1. BaTb₂MgO₅ (Immm), ion: H, by: interstitial, directions: 1: a search for hops corrected in HSE06 (with a learned potential, which alone relaxed some or all structures) HSE06-calculated migration energy Em of H_i along the easiest route 0.476 eV
2. Nd₃FeO₆ (Cmc2₁), ion: H, by: interstitial, directions: 1: a search for hops corrected in HSE06 (with a learned potential, which alone relaxed some or all structures) HSE06-calculated migration energy Em of H_i along the easiest route 0.419 eV